Simulation summary

At the WC level, a film with its surfaces parallel to the (0001) planes of Ir (≈13 Å thick, Ir → Pd substitution at the outermost Ir sites) shows a work function of 5.09 eV.
According to DFT (PBEsol), the (10-10) surface of Zr3PtCu2Al3 in P-62m (11.4 Å film) has a work function of 3.43 eV.